When VC in P63/mmc (started as wurtzite) is calculated with DFT-HSE06, the computed VBM–CBM gap is 0.00 eV. In the lab, VC (NaCl type, Fm-3m) shows a band gap of 0 eV (a metal, no gap).

We ran SCAN on ZnSn₂PbTe₄ in Pmm2 and found that its computed VBM–CBM gap is 0.00 eV.

When GaAlZnPtSc₄ in R3m is calculated with MVS, the computed VBM–CBM gap is 0.00 eV.

When GaAlMg₄O₇ in P6₃/mmc is calculated with DFT-HSE06, the computed VBM–CBM gap is 4.74 eV.

When CdAgF₃ in Pm3̄m is calculated with RS-DDH, the computed VBM–CBM gap is 4.23 eV.

When Nb₄Hf in C2/m is calculated with vdW-DF-cx, the computed VBM–CBM gap is 0.00 eV.

When Mo₂NbSe₂Te₄ in P3m1 is calculated with PBEsol+SOC, the computed VBM–CBM gap is 0.00 eV.

We ran DFT-HSE06 on RbYbS2 in P63/mmc (remark: 4f levels left out) and found that its computed VBM–CBM gap is 3.35 eV.

When PtTi in R3̄m is calculated with r2SCAN-L, the computed VBM–CBM gap is 0.00 eV.

We ran HSEsol on CuAg₃Se₂ in Ibam and found that its computed VBM–CBM gap is 0.94 eV.

We ran DFT-HSE06 on LiTiPtGa in P42/mmc and found that its computed VBM–CBM gap is 0.00 eV.

We ran DFT-PBEsol on Al₈Ga₄PtCuY₂ in I4/mmm and found that its computed VBM–CBM gap is 0.00 eV.

When α-Ti₃C₂Si (under 1.5 GPa pressure) is calculated with mTASK, the computed VBM–CBM gap is 0.00 eV. Measurements on Ti3C2Si (P63/mmc) at ambient pressure find a band gap of 0 eV (a metal, no gap).

We ran MS1 on W₃Al in Immm and found that its computed VBM–CBM gap is 0.00 eV.

We ran GLLB-SC on TiBaS₄ in C2/c and found that its computed VBM–CBM gap is 2.48 eV.

When ZnPbSTe in I4̄m2 is calculated with DFT-HSE06, the computed VBM–CBM gap is 0.32 eV.